{"compound": "PuNa2Se2S", "space_group": "C2/m", "method": "DFT-r2SCAN", "band centre from the valence band top (filled shells, S 3p) [eV]": -1.99}
{"compound": "SnCrSe3", "space_group": "R-3", "method": "r2SCAN+rVV10", "band centre from the valence band top (filled shells, Se 4p) [eV]": -2.90}
{"compound": "TlRbGe2Br6", "space_group": "C2/c", "method": "r2SCAN+rVV10", "band centre from the valence band top (filled shells, Ge 4s) [eV]": -5.78, "electrons per atom (filled shells, Ge 4p)": 1.8, "electrons per atom (filled shells, Br 4p)": 5.3, "band centre from the valence band top (filled shells, Br 4p) [eV]": -1.76}
{"compound": "PaFrAs2", "space_group": "R-3m", "method": "r2SCAN+rVV10", "band centre from the valence band top (filled shells, As 4p) [eV]": -1.22}
{"compound": "LaKTeSe", "space_group": "R3m", "method": "r2SCAN+rVV10", "band centre from the valence band top (filled shells, Te 5s) [eV]": -9.46, "electrons per atom (filled shells, Te 5p)": 4.8, "band centre from the valence band top (filled shells, Te 5p) [eV]": -1.03, "electrons per atom (filled shells, Se 4p)": 4.9, "band centre from the valence band top (filled shells, Se 4p) [eV]": -1.66}
{"compound": "Ba3InBi3", "space_group": "Cmce", "method": "r2SCAN+rVV10", "band centre from the valence band top (filled shells, Bi 6s) [eV]": -10.11, "electrons per atom (filled shells, Bi 6p)": 4.4, "band centre from the valence band top (filled shells, Bi 6p) [eV]": -1.38}
{"compound": "AgTl2LiSe2", "space_group": "Ibam", "method": "r2SCAN+rVV10", "band centre from the valence band top (filled shells, Se 4p) [eV]": -2.08}
{"compound": "RbEu2I5", "space_group": "P21/c", "method": "r2SCAN+rVV10", "band centre from the valence band top (filled shells, I 5p) [eV]": -3.76}